Computed values

- Co1 Ir1 O6 Sb2 (space group P4mm): LDA net magnetization 0.2 μB/atom